Calculated properties

Neutral interstitial N (N$_\text{i}$) in Ti$_{5}$SiN$_{8}$ (space group I-4, tetragonal) (28-atom host supercell) was studied in PBEsol, where its largest spin moment on one atom equals 0.307 μB.
Within PBEsol, Rb$_{2}$MnF$_{4}$ (dirubidium manganese tetrafluoride) (space group Fmmm, orthorhombic) is found to have a largest spin moment on one atom of 4.487 μB.
Within PBEsol, defect chalcopyrite manganese gallium sulfide is found to have a largest spin moment on one atom of 4.044 μB.
Within r2SCAN, ilmenite nickel titanium trioxide is found to have a largest spin moment on one atom of 1.627 μB. Experimentally, NiTiO3 (R-3) has an ordered moment of 2.2 μB (trigonal, for Ni, 4.2 K).
Within HSE06, hexagonal FeTe (space group P63/mmc) is found to have a largest spin moment on one atom of 2.711 μB. Experiment gives FeTe (P4/nmm) an ordered moment of 2 μB (for Fe, approximate value, slight excess Fe, neutron diffraction).
A neutral In vacancy (V$_\text{In}$) (site 2 of 5) in In$_{5}$AlN$_{6}$ (space group P3m1, trigonal) (36-atom host supercell) was studied in PBEsol (remark: doubtful), where its largest spin moment on one atom equals 0.496 μB.
the TiVO$_{4}$(010) surface (space group Pc, monoclinic) (4.6 Å thick film) was studied in r2SCAN, where its largest spin moment on one atom equals 0.719 μB.
Within r2SCAN, Hf$_{8}$S$_{11}$ClSe$_{4}$ (space group P3m1, trigonal) (remark: doubtful: the moment doesn't fit the electron count, so bands are partly filled on this k-mesh) is found to have a largest spin moment on one atom of 0.067 μB.